First-principles data

binary-encounter-Bethe (BEB) theory on Hartree-Fock orbitals with an ωB97M-V threshold predicts that gaseous RuBr2(CO)2 (name: dibromodicarbonylruthenium) (remark: not checked against measurements; Hartree-Fock's electronic state may differ from DFT's) has a total electron-impact ionization cross section at 10 eV of 0.235 Å², a total electron-impact ionization cross section at 12 eV of 1.13 Å², a total electron-impact ionization cross section at 15 eV of 3.30 Å², a total electron-impact ionization cross section at 20 eV of 6.78 Å², a total electron-impact ionization cross section at 30 eV of 11.9 Å² and a total electron-impact ionization cross section at 50 eV of 16.1 Å².